{"compound": "BaSn2Te3", "space_group": "Pmc2_1", "system": "neutral missing Ba atom, 24-atom supercell, referenced to the pure elements", "method": "MS1", "remark": "doubtful: it includes the strain energy of another functional's geometry", "defect formation energy [eV]": 4.40}
{"compound": "SnGeBi2Se5", "space_group": "Cm", "system": "(010) slab, slab thickness = 8.7 Å", "method": "LDA", "remark": "doubtful: it includes the strain energy of another functional's geometry", "surface energy [J/m2]": 0.31}